r2SCAN gives Sc$_{2}$InAl$_{3}$N$_{6}$ (space group Cm) ((001)-plane biaxial strain: -3%) a largest N–ligand distance in the first coordination shell of 2.790 Å and a strain perpendicular to the (001) plane of 3.871 %. PBE gives WMoN$_{2}$ (space group Pmm2) a largest N–ligand distance in the first coordination shell of 2.237 Å. PBE predicts that HfWMo2N4 (space group P2/m) (+1.5% biaxial strain in the (100) plane) has a largest N–ligand distance in the first coordination shell of 2.270 Å and a strain perpendicular to the (100) plane of -1.008 %. r2SCAN gives Zr$_{2}$TaNb$_{2}$N$_{5}$ (space group Imm2) (uniaxially strained by +2% along [100]) a largest N–ligand distance in the first coordination shell of 2.309 Å and an avg. transverse strain ε$_{T}$ of -0.661 %. PBEsol gives Sc$_{3}$Al$_{2}$InN$_{6}$ (space group C2/m) ((001)-plane biaxial strain: +1.5%) a largest N–ligand distance in the first coordination shell of 2.385 Å and a strain perpendicular to the (001) plane of -0.851 %. PBEsol gives InGaN$_{2}$ (space group Pmc2$_{1}$) a largest N–ligand distance in the first coordination shell of 2.169 Å. PBE gives Ti2CN (space group Pmm2) (+1.2% biaxial strain in the (100) plane) a largest N–ligand distance in the first coordination shell of 2.200 Å and a strain perpendicular to the (100) plane of -0.420 %. r2SCAN predicts that In2Al2N3P (space group Pmm2) (+1.5% biaxial strain in the (001) plane) has a largest N–ligand distance in the first coordination shell of 2.198 Å and a strain perpendicular to the (001) plane of -2.078 %. PBE predicts that Nb$_{2}$CN (space group C2/m) ((001)-plane biaxial strain: -3%) has a largest N–ligand distance in the first coordination shell of 2.311 Å and a strain perpendicular to the (001) plane of 2.199 %. PBEsol gives Ge$_{3}$Si$_{3}$N$_{8}$ (space group Cc) ((001)-plane biaxial strain: +3%) a largest N–ligand distance in the first coordination shell of 1.903 Å and a strain perpendicular to the (001) plane of -1.686 %. rVV10 gives AlBN2 (space group Amm2) (at 1 GPa) a largest N–ligand distance in the first coordination shell of 1.712 Å and a relative volume change of -2.903 %. PBEsol gives ScInN2 (space group Pm) (-3% uniaxial strain along [100]) a largest N–ligand distance in the first coordination shell of 2.351 Å and an avg. transverse strain ε$_{T}$ of 0.775 %. PBE gives NbVN$_{2}$ (space group Pmm2) ((001)-plane biaxial strain: -0.8%) a largest N–ligand distance in the first coordination shell of 2.189 Å and a strain perpendicular to the (001) plane of 0.428 %. r2SCAN predicts that Sc$_{2}$AlN$_{3}$ (space group Immm) ((001)-plane biaxial strain: +3%) has a largest N–ligand distance in the first coordination shell of 2.292 Å and a strain perpendicular to the (001) plane of -1.107 %. r2SCAN predicts that HfTiN (space group Cmmm) (uniaxially strained by -1.5% along [100]) has a largest N–ligand distance in the first coordination shell of 2.225 Å and an avg. transverse strain ε$_{T}$ of 0.285 %. rev-vdW-DF2 predicts that Al$_{3}$B$_{5}$N$_{8}$ (space group Imm2) has a largest N–ligand distance in the first coordination shell of 1.629 Å.